According to r2SCAN+U, a (01-18) slab of CoCO3 (R-3c) (top layer O, then CoCO) has an energy of occupied surface states above the valence band maximum of 0.47 eV and a mean tensile surface stress (τ_11 + τ_22)/2 of 0.8 N/m.
At the r²SCAN level, a (010) slab of zinc indium aluminum oxide ZnInAlO4 (Cmcm) (top layer 2 O, then Zn) shows an energy of occupied surface states above the valence band maximum of 0.62 eV, an energy of the lowest unoccupied surface state below the CBM of 0.11 eV and a mean tensile surface stress (τ_11 + τ_22)/2 of 0.7 N/m.
According to r²SCAN, a (100) slab of Sr2Si5N8 (Pmn2_1) (top layer a half-occupied layer of Si2N4, then Sr2Si3N4) has an energy of occupied surface states above the valence band maximum of 0.12 eV, an energy of the lowest unoccupied surface state below the CBM of 0.91 eV and a mean tensile surface stress (τ_11 + τ_22)/2 of -0.5 N/m.
At the r2SCAN+U level, the (101) surface of sarcopside-type Ni3(PO4)2 (P21/c) (ending in 2 O over P) shows an energy of occupied surface states above the valence band maximum of 0.98 eV, an energy of the lowest unoccupied surface state below the CBM of 0.68 eV and a mean tensile surface stress (τ_11 + τ_22)/2 of -0.2 N/m.
According to r²SCAN, a (010) slab of copper molybdenum oxide Cu3Mo2O9 (P-1) (top layer O, then O and Mo) has an energy of occupied surface states above the valence band maximum of 0.14 eV, an energy of the lowest unoccupied surface state below the CBM of 0.23 eV and a mean tensile surface stress (τ_11 + τ_22)/2 of 0.3 N/m.
According to r²SCAN, a (100) slab of Cu2SiO3 (Imm2) (top layer Cu2SiO3, then Cu2SiO3) has an energy of occupied surface states above the valence band maximum of 0.81 eV and a mean tensile surface stress (τ_11 + τ_22)/2 of 1.4 N/m.
According to r²SCAN, the (100) surface of CaGe2O5 (Pbam) (ending in 2 O over Ca) has an energy of occupied surface states above the valence band maximum of 0.38 eV and a mean tensile surface stress (τ_11 + τ_22)/2 of 0.0 N/m.
According to r2SCAN+rVV10, a (210) slab of zinc-blende MgTe (top layer a half-occupied layer of Mg, then Te) has an energy of occupied surface states above the valence band maximum of 1.71 eV and a mean tensile surface stress (τ_11 + τ_22)/2 of -0.1 N/m.
At the r²SCAN level, a (100) slab of rubidium potassium palladium fluoride RbK2PdF5 (P4/mbm) (top layer K, then 2 F) shows an energy of occupied surface states above the valence band maximum of 0.16 eV and a mean tensile surface stress (τ_11 + τ_22)/2 of 0.1 N/m.
According to r²SCAN, a (001) slab of T′-La2CuO4 (I4/mmm) (top layer a half-occupied layer of CuO2, then La) has an energy of occupied surface states above the valence band maximum of 0.13 eV and a mean tensile surface stress (τ_11 + τ_22)/2 of -1.6 N/m.
According to r2SCAN+rVV10, a (010) slab of SnS2O6F2 (P2_1/c) (top layer 2 O, then S, OF and OF) has an energy of occupied surface states above the valence band maximum of 0.40 eV, an energy of the lowest unoccupied surface state below the CBM of 0.32 eV and a mean tensile surface stress (τ_11 + τ_22)/2 of 0.2 N/m.
According to r2SCAN+rVV10, a (001) slab of cesium lanthanum copper selenide CsLa2CuSe4 (Cmcm) (top layer a half-occupied layer of CsCuSe, then Se) has an energy of occupied surface states above the valence band maximum of 0.43 eV and a mean tensile surface stress (τ_11 + τ_22)/2 of 0.2 N/m.